PET-OMat-S (machine-learned potential) run on YSc3InN5 (space group R3m), +1.5% shear strain between [1-100] and [0001] finished: strain energy E_s = 0.837 meV/atom, tangential stress = 1.451 GPa
SevenNet-l3i5 (machine-learned potential) run on Fe6LuGe3Si3 (space group P-6m2), ε_[0001] = +1.6%, uniaxial finished: strain energy E_s = 3.508 meV/atom, uniaxial normal stress (compression negative) = 5.268 GPa
LDA run on SnTiSr2O6 (space group P4mm), biaxially strained by +0.75% in the (001) plane finished: strain energy E_s = 1.455 meV/atom, mean biaxial stress (tension positive) = 2.764 GPa
PET-MAD-S 1.6 (machine-learned potential) run on Co2SbAsS2 (space group P21), biaxially strained by +1.6% in the (001) plane finished: strain energy E_s = 7.173 meV/atom, mean biaxial stress (tension positive) = 4.488 GPa
GGA-PBEsol run on HfCuNaSe3 (space group Pnma), ε_[001] = +1.2%, uniaxial finished: strain energy E_s = 0.811 meV/atom, uniaxial normal stress (compression negative) = 1.037 GPa
GGA-PBEsol run on Ta2YLaO8 (space group C2), biaxially strained by -0.8% in the (100) plane finished: strain energy E_s = 1.549 meV/atom, mean biaxial stress (tension positive) = -2.160 GPa
MACE-MPA-0 (machine-learned potential) run on FePtNi6 (space group Pmm2), -1.5% biaxial strain in the (001) plane, other dimensions held finished: strain energy E_s = 8.141 meV/atom, mean biaxial stress (tension positive) = -7.755 GPa
PET-OMAD-S (machine-learned potential) run on ordered Na0.5Li2.5P (space group P3m1), +2% biaxial strain in (0001), no Poisson relaxation finished: strain energy E_s = 3.821 meV/atom, mean biaxial stress (tension positive) = 1.839 GPa
MACE-MPA-0 (machine-learned potential) run on ordered NiAs0.5Sb0.5 (space group P-6m2), under uniaxial strain of +3% in the [11-20] direction, other dimensions fixed finished: strain energy E_s = 7.940 meV/atom, uniaxial normal stress (compression negative) = 5.110 GPa
PET-MAD-S 1.6 (machine-learned potential) run on GaCuSTe (space group R3m), ε_[0001] = -1%, uniaxial finished: strain energy E_s = 0.649 meV/atom, uniaxial normal stress (compression negative) = -0.897 GPa
SevenNet-l3i5 (machine-learned potential) run on In2NAs (space group R3m), biaxially strained by -0.5% in the (11-20) plane finished: strain energy E_s = 0.360 meV/atom, mean biaxial stress (tension positive) = -0.524 GPa
MACE-MPA-0 (machine-learned potential) run on CoFeB (space group Pbcm), ε_[001] = +1.5%, uniaxial finished: strain energy E_s = 1.894 meV/atom, uniaxial normal stress (compression negative) = 4.611 GPa
SevenNet-0 (machine-learned potential) run on Pr2O3 (space group P-3m1), +3% uniaxial strain along [1-100] finished: strain energy E_s = 2.635 meV/atom, uniaxial normal stress (compression negative) = 1.697 GPa
MACE-MPA-0 (machine-learned potential) run on MgCl2 (anhydrous magnesium chloride) (space group P42/mnm), biaxially strained by +2% in the (001) plane finished: strain energy E_s = 2.663 meV/atom, mean biaxial stress (tension positive) = 0.886 GPa
LDA run on antifluorite sodium monosulfide (space group Fm-3m), biaxially strained by +1.6% in the (001) plane finished: strain energy E_s = 2.277 meV/atom, mean biaxial stress (tension positive) = 1.034 GPa
PET-OMat-S (machine-learned potential) run on AuCuPb4Sn4 (space group C2), +2% biaxial strain in the (001) plane, other dimensions held finished: strain energy E_s = 5.656 meV/atom, mean biaxial stress (tension positive) = 1.534 GPa
rigid-ion Morse (force field) run on SrTiO3 (strontium titanium trioxide) (space group Amm2), ε_[100] = +1.6%, uniaxial (remark: doubtful) finished: strain energy E_s = 1.584 meV/atom, uniaxial normal stress (compression negative) = 2.550 GPa
GGA-PBE run on ordered Ge1.5Si1.5N4 (space group Pm), biaxially strained by -1% in the (001) plane finished: strain energy E_s = 3.227 meV/atom, mean biaxial stress (tension positive) = -4.020 GPa
rev-vdW-DF2 run on Mo2SeTe3 (space group P3m1), +0.8% uniaxial strain along [0001] finished: strain energy E_s = 0.138 meV/atom, uniaxial normal stress (compression negative) = 0.351 GPa
GFN1-xTB (tight binding) run on fluorite-type cobalt disilicide, ε_[110] = +3%, uniaxial finished: strain energy E_s = 5.472 meV/atom, uniaxial normal stress (compression negative) = 4.458 GPa
LDA run on Na6SbBi (space group P-6m2), ε_[0001] = +1%, uniaxial finished: strain energy E_s = 0.450 meV/atom, uniaxial normal stress (compression negative) = 0.499 GPa
PET-MAD-S 1.6 (machine-learned potential) run on AgAuPt2 (space group P2/m), [010]–[001] shear strain: +3.6% finished: strain energy E_s = 2.028 meV/atom, tangential stress = 1.153 GPa
PET-OMAD-S+D3(BJ) (machine-learned potential) run on Ga2InN3 (space group Cm), biaxially strained by -2% in the (100) plane finished: strain energy E_s = 11.23 meV/atom, mean biaxial stress (tension positive) = -7.409 GPa
CHGNet 0.3.0 (machine-learned potential) run on GaAlMn6C2 (space group Fm-3m), ε_[111] = -0.8%, uniaxial finished: strain energy E_s = 0.166 meV/atom, uniaxial normal stress (compression negative) = -0.550 GPa